Within r²SCAN, tetragonal LuScAs2O8 (I-4m2, #119) (+1.5% [001]/[100] shear strain) is found to have a strain energy of 0.673 meV per atom and a τ of 1.191 GPa. zinc-blende BeSe (F-43m) (-2.4% biaxial strain in the (111) plane) was studied in r²SCAN, where its strain energy equals 12.91 meV per atom and its mean in-plane stress σ∥ (positive = tensile) equals -5.137 GPa. InGaAlN3 (Cm) (-0.8% biaxial strain in the (010) plane) was studied in r²SCAN, where its strain energy equals 2.052 meV per atom and its mean in-plane stress σ∥ (positive = tensile) equals -3.156 GPa. Within PBEsol+D3, monoclinic KHS (P21/m, #11) (+1.2% isotropic strain within the (001) plane) is found to have a strain energy of 0.610 meV per atom and a mean in-plane stress σ∥ (positive = tensile) of 0.457 GPa. ilmenite-type CaSnO3 ([11-20] axis strained uniaxially by -3%) was studied in GGA-PBEsol, where its strain energy equals 5.852 meV per atom and its uniaxial stress σ (positive in tension) equals -4.503 GPa. Within LDA, cubic InN (-2.4% isotropic strain within the (001) plane) is found to have a strain energy of 8.229 meV per atom and a mean in-plane stress σ∥ (positive = tensile) of -3.685 GPa. monoclinic ordered Cs0.5Rb0.5H2N (Pm, #6) (+1.5% isotropic strain within the (001) plane) was studied in PET-MAD-S 1.6+D3(BJ) (machine-learned potential), where its strain energy equals 0.584 meV per atom and its mean in-plane stress σ∥ (positive = tensile) equals 0.381 GPa. Within r²SCAN, tetragonal MgFeNi2C (P4/mmm, #123) (under uniaxial strain of -1.5% in the [100] direction, other dimensions fixed) (remark: doubtful) is found to have a strain energy of 2.498 meV per atom and a uniaxial stress σ (positive in tension) of -5.045 GPa. orthorhombic CdP2 (Pna21, #33) ([010] axis strained uniaxially by -1.5%) was studied in PBEsol+D3(BJ), where its strain energy equals 0.947 meV per atom and its uniaxial stress σ (positive in tension) equals -0.841 GPa. tetragonal MoFe3Si2 (P4/mmm, #123) ([001] axis strained uniaxially by -0.8%) was studied in MACE-MPA-0 (machine-learned potential), where its strain energy equals 0.585 meV per atom and its uniaxial stress σ (positive in tension) equals -2.129 GPa. cubic PoO2 (Fm-3m, #225) (+3% isotropic strain within the (001) plane) was studied in SOGGA, where its strain energy equals 26.68 meV per atom and its mean in-plane stress σ∥ (positive = tensile) equals 10.58 GPa. Within GGA-PBEsol, monoclinic ordered Cd0.6Zn0.4Se0.6S0.2Te0.2 (Cm, #8) ([010] axis strained uniaxially by -1%) is found to have a strain energy of 0.450 meV per atom and a uniaxial stress σ (positive in tension) of -0.557 GPa. Within LDA, triclinic As4S3O (P1, #1) (+1.5% isotropic strain within the (001) plane) is found to have a strain energy of 2.462 meV per atom and a mean in-plane stress σ∥ (positive = tensile) of 1.260 GPa. monoclinic ordered In0.75Ga0.25Se0.75S0.25 (Cm, #8) ([001] axis strained uniaxially by +1%) was studied in SevenNet-0+D3(BJ) (machine-learned potential), where its strain energy equals 0.465 meV per atom and its uniaxial stress σ (positive in tension) equals 0.540 GPa. Within SCAN+rVV10, WZ InP ([1-100] axis strained uniaxially by -0.75%) is found to have a strain energy of 0.554 meV per atom and a uniaxial stress σ (positive in tension) of -0.722 GPa. Within MACE-MPA-0 (machine-learned potential), InFeB2O6 (R-3) (+2% uniaxial strain along [11-20], other dimensions held) (remark: not the ground state) is found to have a strain energy of 3.847 meV per atom and a uniaxial stress σ (positive in tension) of 6.008 GPa.